DFT results

PET-MAD-S 1.6 (machine-learned potential) run on CoNi₃Si₈ (Cmmm), under uniaxial strain of +4.5% in the [010] direction, other dimensions fixed finished: E_strained − E_unstrained = 16.72 meV per atom, uniaxial stress σ (positive in tension) = 8.589 GPa
r2SCAN run on Pb₅S₄Se (C2/m), +3% isotropic strain within the (001) plane finished: E_strained − E_unstrained = 15.28 meV per atom, mean in-plane stress (negative in compression) = 2.928 GPa
PBEsol run on LiScSTe (Pmm2), -1% biaxial strain in the (001) plane finished: E_strained − E_unstrained = 1.884 meV per atom, mean in-plane stress (negative in compression) = -1.278 GPa
PET-OMAD-S+D3(BJ) (machine-learned potential) run on Ba₄ZrTiSn₂O₁₂ (I4/mmm), +2% isotropic strain within the (100) plane finished: E_strained − E_unstrained = 10.65 meV per atom, mean in-plane stress (negative in compression) = 6.103 GPa
PBEsol run on Sc₄AlN₅ (R3̄m), -1.2% isotropic strain within the (0001) plane finished: E_strained − E_unstrained = 5.207 meV per atom, mean in-plane stress (negative in compression) = -6.564 GPa
PBE run on InGa₃Sb₄ (Pmm2), strained +3.6% in shear between [001] and [100] finished: E_strained − E_unstrained = 3.955 meV per atom, τ = 1.152 GPa
SevenNet-0 (machine-learned potential) run on Mg₅ZnO₆ (C2/m), -1% isotropic strain within the (001) plane finished: E_strained − E_unstrained = 1.867 meV per atom, mean in-plane stress (negative in compression) = -3.121 GPa
r2SCAN run on Hf₂ZrTiO₈ (C222), under uniaxial strain of +1.6% in the [001] direction, other dimensions fixed finished: E_strained − E_unstrained = 2.787 meV per atom, uniaxial stress σ (positive in tension) = 4.515 GPa
PBEsol run on Cd4Se3Te (Cm), +3.38% shear strain between [010] and [100] finished: E_strained − E_unstrained = 1.161 meV per atom, τ = 0.370 GPa
PET-OMAD-S (machine-learned potential) run on LuGa₂AlO₆ (Cm), -1.5% isotropic strain within the (001) plane finished: E_strained − E_unstrained = 4.109 meV per atom, mean in-plane stress (negative in compression) = -3.784 GPa
PBE run on YIn₂GaO₆ (R3), ε_[11̄00] = -2%, uniaxial finished: E_strained − E_unstrained = 2.690 meV per atom, uniaxial stress σ (positive in tension) = -3.425 GPa
MACE-MPA-0+D3(BJ) (machine-learned potential) run on NbS₂Cl₂ (C2/m), ε_[001] = -2.4%, uniaxial finished: E_strained − E_unstrained = 1.811 meV per atom, uniaxial stress σ (positive in tension) = -1.178 GPa
rev-vdW-DF2 run on PbSnO₂ (P4mm), ε_[110] = +0.5%, uniaxial finished: E_strained − E_unstrained = 0.167 meV per atom, uniaxial stress σ (positive in tension) = 0.678 GPa
SevenNet-l3i5 (machine-learned potential) run on MoVS₄, ultrathin sheet, -1.6% in-plane uniaxial strain perpendicular to the shortest lattice vector finished: E_strained − E_unstrained = 2.186 meV per atom, in-plane uniaxial stress (+ tensile, − compressive) = -1.467 N/m
SevenNet-l3i5+D3(BJ) (machine-learned potential) run on GaAl₂BAs₄ (Cm), ε_[100] = +1.6%, uniaxial finished: E_strained − E_unstrained = 1.326 meV per atom, uniaxial stress σ (positive in tension) = 1.322 GPa
PET-OMat-S (machine-learned potential) run on LaNi3 (R-3m), -2% uniaxial strain along [1-100] finished: E_strained − E_unstrained = 2.111 meV per atom, uniaxial stress σ (positive in tension) = -2.239 GPa
r2SCAN run on LiSc2Ga2 (P4/mbm), +2.4% biaxial strain in the (100) plane, other dimensions held finished: E_strained − E_unstrained = 10.59 meV per atom, mean in-plane stress (negative in compression) = 3.504 GPa
PBEsol run on Sc₂AgCuCl₈ (P4̄), (110) in-plane biaxial strain of +4.5%, no out-of-plane cell relaxation finished: E_strained − E_unstrained = 4.456 meV per atom, mean in-plane stress (negative in compression) = 0.652 GPa
PET-OMat-S (machine-learned potential) run on YNi2Si2 (I4/mmm), +1.6% uniaxial strain along [100], other dimensions held finished: E_strained − E_unstrained = 2.650 meV per atom, uniaxial stress σ (positive in tension) = 3.542 GPa
PET-OMAD-S (machine-learned potential) run on InScO₃ (C2/m), +2% isotropic strain within the (010) plane finished: E_strained − E_unstrained = 8.568 meV per atom, mean in-plane stress (negative in compression) = 5.387 GPa
SevenNet-l3i5 (machine-learned potential) run on SnGe3Se4, sheet, -1.6% biaxial strain in its plane finished: E_strained − E_unstrained = 3.064 meV per atom, average in-plane stress (tensile positive) = -0.740 N/m
LDA run on Na3ClI2 (P-3m1), +3% biaxial strain in the (0001) plane finished: E_strained − E_unstrained = 5.110 meV per atom, mean in-plane stress (negative in compression) = 0.974 GPa
PET-OMAD-S+D3(BJ) (machine-learned potential) run on Li₅AgCl₆ (C2/m), +1% isotropic strain within the (010) plane finished: E_strained − E_unstrained = 0.787 meV per atom, mean in-plane stress (negative in compression) = 0.782 GPa
bond-order (force field) run on CdZnTe₂ (P4̄m2), (001) in-plane biaxial strain of -3%, no out-of-plane cell relaxation finished: E_strained − E_unstrained = 17.04 meV per atom, mean in-plane stress (negative in compression) = -3.191 GPa
BLYP run on HgMgS2 (P3m1), -2% uniaxial strain along [0001] finished: E_strained − E_unstrained = 2.195 meV per atom, uniaxial stress σ (positive in tension) = -1.256 GPa
r²SCAN+D3(BJ) run on beta-Li₂SO₄, ε_[010] = -0.75%, uniaxial finished: E_strained − E_unstrained = 0.110 meV per atom, uniaxial stress σ (positive in tension) = -0.390 GPa
PBEsol run on SnSiGe2 (Pm), -2% uniaxial strain along [001] finished: E_strained − E_unstrained = 3.777 meV per atom, uniaxial stress σ (positive in tension) = -2.334 GPa
PET-OMAD-S+D3(BJ) (machine-learned potential) run on Mo4S5Se3 (Pm), -1.6% biaxial strain in the (001) plane finished: E_strained − E_unstrained = 7.640 meV per atom, mean in-plane stress (negative in compression) = -4.542 GPa
MACE-MPA-0 (machine-learned potential) run on cubic HgTe (F4̄3m), ε_[110] = -1.6%, uniaxial finished: E_strained − E_unstrained = 1.208 meV per atom, uniaxial stress σ (positive in tension) = -0.650 GPa
SevenNet-l3i5+D3(BJ) (machine-learned potential) run on ScGaAl₂N₄ (P4̄2m), strained +2.25% in shear between [001] and [100] finished: E_strained − E_unstrained = 1.878 meV per atom, τ = 2.304 GPa
PET-OMat-S (machine-learned potential) run on Fe₂CoNi (P4/mmm), ε_[001] = -0.5%, uniaxial finished: E_strained − E_unstrained = 0.124 meV per atom, uniaxial stress σ (positive in tension) = -0.689 GPa
PBE+D3(BJ) run on Mo₂Se₃Te (P3m1), under uniaxial strain of +2.4% in the [112̄0] direction, other dimensions fixed finished: E_strained − E_unstrained = 5.768 meV per atom, uniaxial stress σ (positive in tension) = 3.739 GPa